Simulation summary

compound, method, remark, exchange rate per path with a surface atom at 25 °C [s⁻¹], exchange rate per path with a surface atom at 100 °C [s⁻¹], exchange rate per path with a surface atom at 250 °C [s⁻¹], exchange rate per path with a surface atom at 400 °C [s⁻¹]
single Ni adatom on 1.5% biaxially tensile-strained Cu(110), transition-state theory on r²SCAN+rVV10, "not checked against measurements; the adatom is metastable, as it's lower once it enters or rearranges the surface; the prefactor is assumed, and may be tenfold off", 1.3e+06, 2.5e+07, 6.8e+08, 4.3e+09